Calculations on the initial uptake of MoCl5 after the inhibitor pyrrole (100 Pa; a layer with a one-molecule gap in each cell wherever it stays) on bare W(110) versus amorphous Si3N4 with surface densities of 4.3 nm⁻² NH2 and 4.3 nm⁻² NH (under 10 Pa of precursor) with transition-state theory on rev-vdW-DF2//r²SCAN+rVV10 (no better than guessing on published processes) (remark: this method missed its lab check on sticking probabilities; first steps on ideal surfaces, not a film's selectivity; one patch of a glass that a learned potential made; the limits are for a further step that takes 1 s or no time; the slab has a lower form; this approach missed its lab check on selectivity; uptake on Si3N4 is rough; uptake on W(110) is rough) yield a lower bound on the base-10 logarithm of the uptake rate on W(110) relative to Si3N4 at 550 °C of -2.0 and a log10(uptake rate on W(110) / uptake rate on Si3N4) at 550 °C, upper limit of 1.4.